[r²SCAN] H interstitial near the HfSiO₄–Si(001) interface, 3.7 Å into the Si from interface 1, the upper (001) face of Si against HfSiO4, bonded to 2 Si at charge +1, bonded to 1 Si at charge -1 (remark: one site in one model; one charge is only metastable; its depth differs with its charge; the same calculation in HSE06 missed its lab check): ε(0/-1) − E_VBM, Si = -0.14 eV